Calculated properties

We ran r2SCAN on a Ga atom (bonded to 4 O; to 5 O without the defect; 3.69 Å from the defect) at an O vacancy (charge +2; the missing O was bonded to 3 Ga and 1 Zn; nearest metals Ga at 1.9 Å, Zn at 2.4 Å, Ga at 2.4 Å, Ga at 2.5 Å and Ga at 3.2 Å) in amorphous Ga-Zn mixed oxide with a molar Ga-to-Zn ratio of 5:1 (remark: such values missed their lab check; a learned potential made the glass) and found that its quadrupole interaction constant C_Q of the ⁷¹Ga nucleus is -15.8 MHz and its quadrupolar asymmetry is 0.81.
When the reaction Co(EtCp)* + H* → Co* + EtCpH* on Si-terminated CoSi2(111) (EtCpH: 1-ethylcyclopentadiene) is calculated with rev-vdW-DF2 (remark: this method puts whole depositions too far uphill), the reaction energy relative to isolated adsorbed species, without coadsorbate interactions is 1.04 eV.
We ran RPBE//rev-vdW-DF2 on BF3* → BF2* + F* on Ru(0001) and found that its energy of the activated complex relative to the reactant in the gas phase is 1.16 eV.
When the reaction Si-O + HF → Si-F + H-O of one molecule with one Si-O bond in organosilicate glass (SiCOH) with one methyl group to three Si (modelled as Si30C10O55H30) (at one 1.61 Å bond picked as typical, with the attacked Si bonded to 4 O, and the leaving O to 2 Si at an angle of 132° to the bond, in the product) is calculated with r2SCAN+rVV10 (remark: the glass is a bond-switching model), the r(Si_attacked–O_leaving) is 2.14 Å, the Si(attacked)–F(molecule) distance is 1.61 Å, the F(molecule)–H(transferred) distance is 3.18 Å and the interatomic distance between the departing O and the migrating H is 0.98 Å.
When the etch step (*Ge)(*Si)SiCl2 + HCl(g) → (*Si)SiCl3 + *GeH (HCl breaking the Si-Ge back bond; once the site has reacted with 1 Cl2; Ge in place of one of the site's Si neighbours) on Si(100)-(2×1):Cl with one Cl on each dimer atom (A = 1.18 nm² per surface cell) is calculated with HSE06-D3(BJ)//r2SCAN+rVV10 with a ωB97M-V cluster correction (remark: r2SCAN+rVV10 missed its lab check on barriers; includes the strain of a crowded layer), the ΔE‡ relative to the adsorbed state is 1.68 eV, the TS energy relative to separated reactants is 1.55 eV, the reverse reaction barrier is 2.54 eV and the overall barrier height, max(E_j − E_i) for state j after state i is 1.68 eV.
When CaZrO3 (perovskite) ((001) film at +3% biaxial strain, space group Cc, pseudocubic axes a ≤ b, single domain at 0 K and fixed strain) is calculated with PBEsol (remark: not checked against measurements; r2SCAN+rVV10 missed a lab check of how strain shifts anatase's soft mode), the P_ind normal to the film (E = 1 MV/cm, softer sense) is 1.86 μC cm⁻² and the energy-storage density W at 1 MV/cm normal to the film in the softer sense is 0.93 J/cm³.
When an isolated slab with 8 metal-atom layers built from bulk P21/c ZrO2 in the (001) orientation (after in-plane lattice relaxation, areas referred to the as-cut slab, bare surfaces) is calculated with r2SCAN+rVV10 (remark: not checked against measurements), the average metal–oxygen bond distance for surface O bonded to 2 cations is 2.01 Å, the Bader partial charge averaged over surface oxygen atoms bridging 2 cations is -1.26 e, the average metal–oxygen bond distance for surface O bonded to 3 cations is 2.08 Å, the Bader partial charge averaged over surface oxygen atoms bridging 3 cations is -1.31 e, the average metal–oxygen bond distance for surface O bonded to 4 cations is 2.23 Å and the Bader partial charge averaged over surface oxygen atoms bridging 4 cations is -1.38 e.
We ran LAK on r2SCAN geometries on an O atom (neighbours Zn at 1.95 Å (which has 4 O), Zn at 2.06 Å (4 O), In at 2.14 Å (4 O), In at 2.24 Å (6 O); 2.94 Å from the defect) at an O vacancy (charge +1; the missing O was bonded to 2 In and 1 Ga; nearest metals Ga at 1.6 Å, In at 2.0 Å, Zn at 3.2 Å, Zn at 3.3 Å and In at 3.3 Å) in amorphous In-Ga-Zn oxide (In:Ga:Zn = 5:1:6) (remark: not checked against measurements; a learned potential made the glass; this form is never the stable one in HSE06) and found that its isotropic component of the ¹⁷O hyperfine tensor is -24.6 MHz, its smallest-magnitude principal value of the ¹⁷O hyperfine tensor is -13.8 MHz, its intermediate-magnitude principal value of the ¹⁷O hyperfine tensor is -14.1 MHz and its principal ¹⁷O HFCC (largest in magnitude) is -46.0 MHz.